Within DFT-r2SCAN, an In atom (bonded to 5 O; 3.60 Å from the defect) at interstitial H (charge +1; as a hydroxyl; nearest metals In at 2.7 Å, In at 2.8 Å, Zn at 2.9 Å, In at 3.2 Å and In at 3.6 Å) in amorphous InGaZnO4 of low density (4.75 g/cm³) (remark: such values missed their lab check, which had only other elements; a learned potential made the glass; includes a lasting rearrangement of the glass) is found to have a ¹¹⁵In C_Q of 263 MHz and a quadrupolar asymmetry parameter ηQ of 0.69.